Computed values

Within r2SCAN, Ca2Ni2Ga3 (C2/m) is found to have a bulk modulus of 75 GPa.
Li2C5O5·2H2O (C2/c) was studied in r²SCAN+rVV10, where its shear modulus G equals 10.4 GPa, its elastic modulus (E) equals 28.2 GPa, its ν equals 0.36, its crystallographic density Dx equals 1.83 g/cm^3, its incompressibility K equals 26.0 GPa and its Ranganathan–Ostoja-Starzewski anisotropy index equals 8.6.